Calculated properties

Q: What does RPBE//rev-vdW-DF2 give for the reaction Pt(MeCp)(CH3)2* → Pt(MeCp)(CH3)* + CH3* on Pt(111)?
A: The forward barrier E<sub>a</sub>,fwd, referenced to the adsorbed reactant is 0.90 eV.